Calculated properties

When the Mg-Ru-Ga compound MgRuGa (space group Amm2) is calculated with DFT (r2SCAN), the N(EF) is 0.40 per eV per atom.
When YbAlAsO (space group Pmc21) is calculated with DFT (r2SCAN), the formation energy per atom is -1.97 eV atom⁻¹.
When the Ba-Pd-Zn compound BaPdZn2 (space group Cmcm) is calculated with DFT (r2SCAN), the CIE 1976 lightness is 80, the CIELAB a* is -2, the yellowness (b*) is 10 and the C*ab is 11.
We ran DFT (r2SCAN) on the scandium copper antimonide Sc5Cu2Sb (space group I4/mcm) and found that its N(EF) including spin-orbit coupling is 1.03 per eV per atom.